Computed values

AlSiSe3 (P-31m), neutral Se vacancy
functional: r²SCAN+rVV10
vacancy-induced change in total magnetic moment: 0.00 μB

K2Zn5As4 (Cmcm), neutral Zn vacancy
functional: r2SCAN meta-GGA
vacancy-induced change in total magnetic moment: 0.00 μB

GeAs4Se8 (F-43m, cubic), neutral Ge-site vacancy
functional: r²SCAN+rVV10
vacancy-induced change in total magnetic moment: 0.00 μB

AcNbO4 (I41/a, tetragonal), neutral O-site vacancy
functional: r2SCAN meta-GGA
vacancy-induced change in total magnetic moment: 0.00 μB

K2CuAsSe4 (Fddd, orthorhombic), neutral Cu-site vacancy
functional: r2SCAN meta-GGA
vacancy-induced change in total magnetic moment: 0.94 μB

Li2GeTeO6 (R3, rhombohedral), neutral O-site vacancy
functional: HSE06 hybrid DFT
vacancy-induced change in total magnetic moment: 0.00 μB

Y3Hf5N8 (R-3m, rhombohedral), neutral N-site vacancy
functional: r2SCAN meta-GGA
vacancy-induced change in total magnetic moment: 0.00 μB

CrRhGe (P-62m, hexagonal), neutral Cr-site vacancy
functional: r2SCAN meta-GGA
vacancy-induced change in total magnetic moment: -4.19 μB

DyFeO3 (Pnma, orthorhombic), neutral O-site vacancy
functional: r²SCANh
remark: 4f moments left out
vacancy-induced change in total magnetic moment: 0.00 μB

double perovskite Sr2FeWO6, neutral Fe-site vacancy
functional: r²SCAN+U
vacancy-induced change in total magnetic moment: 4 μB

CoSiO3 (Pbca, orthorhombic), neutral O-site vacancy
functional: r2SCAN meta-GGA
vacancy-induced change in total magnetic moment: 0.00 μB

CrVMoO7 (P-1, triclinic), neutral vanadium-site vacancy
functional: r²SCAN+U
vacancy-induced change in total magnetic moment: 1 μB

Pt2SnSi2 (P63/mmc), neutral Pt vacancy
functional: r2SCAN meta-GGA
vacancy-induced change in total magnetic moment: 0.00 μB

CaMgGeO4 (Pnma), neutral O vacancy
functional: r2SCAN meta-GGA
vacancy-induced change in total magnetic moment: 0.00 μB

TaMoN (P4/nmm, tetragonal), neutral N-site vacancy
functional: r2SCAN meta-GGA
vacancy-induced change in total magnetic moment: 0.00 μB

CsSnTeSe2 (P-1), neutral Se vacancy
functional: r²SCAN+rVV10
vacancy-induced change in total magnetic moment: 0.00 μB